## monoclinic hafnium dioxide, Liᵢ-C_O associate, charge +1, on the O site with 4 Hf at 2.14 to 2.25 Å, atom: Hf with 6 O at 2.05 to 2.28 Å, 1 C at 2.13 Å and 1 Li at 2.81 Å, 2.1 Å from the defect
HSE06 ΔSCF on r2SCAN geometries results
remark: such values missed their lab check, which had only other elements; the frozen core may make Hf's shifts 10 to 20% too large
Hf 4f core-level binding energy shift from the defect-free crystal: -0.60 eV

## a-Hf₀.₅Zr₀.₅O₂-coated a-SiO₂, Hf atom (bonded to 1 H at 1.80 Å and 5 O at 2.04 to 2.27 Å; bonded to the added H; 1.0 Å into the amorphous Hf0.5Zr0.5O2 from the interface) at interstitial H (charge -1; 0.5 Å into the amorphous SiO2 from the interface) in a stack
PBEsol ΔSCF on HSE06 geometries results
remark: atoms' shifts narrowly missed their lab check; one small model of the interface; includes a wider rearrangement of the stack; the frozen core made Hf's shifts 21% too large in test molecules
E_B(Hf 4f, with defect) − E_B(Hf 4f, same atom without defect): -0.27 eV
initial-state Hf 4f binding energy shift relative to the same atom in the defect-free structure: -0.22 eV
ΔE_B^final(Hf 4f), screening term only, vs. the same atom without the defect: -0.05 eV

## MIM structure with a monoclinic HfO₂(010) dielectric and TiN(001) electrodes, Hf atom (bonded to 6 O at 2.04 to 2.37 Å and 1 N at 2.63 Å; 2.3 Å from the defect's centre; 2.7 Å into the monoclinic HfO2(010) from the electrode's outer plane) at an O vacancy (2.2 Å into the monoclinic HfO2(010) from the electrode's outer plane) in a stack
LAK ΔSCF on r2SCAN geometries results
remark: atoms' shifts narrowly missed their lab check; one small model of the interface; the stack has a lower, rebuilt form; without the defect, a final state screened by an electron from the metal, up to 1 eV under the poorly screened one; a final state screened by an electron from the metal, up to 1 eV under the poorly screened one; the frozen core made Hf's shifts 21% too large in test molecules
E_B(Hf 4f, with defect) − E_B(Hf 4f, same atom without defect): -0.44 eV

## β-gallia, Hf_Ga-Ca_Ga associate, charge 0, on the Ga site with 6 O at 1.94 to 2.07 Å, atom: Hf with 6 O at 1.96 to 2.16 Å, part of the defect
PBEsol ΔSCF on r2SCAN geometries results
remark: such values missed their lab check, which had only other elements; the frozen core may make Hf's shifts 10 to 20% too large
Hf 4f core-level binding energy shift relative to substitutional Hf on the Ga site in charge state +1: -0.60 eV

## α-quartz silicon dioxide (space group P3₂21), Cuᵢ-Hf_Si associate, charge +1, atom: Hf with 4 O at 1.90 to 1.98 Å, part of the defect
r2SCAN ΔSCF results
remark: such values missed their lab check, which had only other elements; the frozen core may make Hf's shifts 10 to 20% too large
Hf 4f core-level binding energy shift relative to substitutional Hf on the Si site in charge state 0: 1.08 eV
initial-state term of ΔE_B(Hf 4f) (reference: Hf on the Si site, defect charge 0): 1.27 eV
final-state contribution to the Hf 4f core-level shift relative to Hf on the Si site in charge state 0: -0.19 eV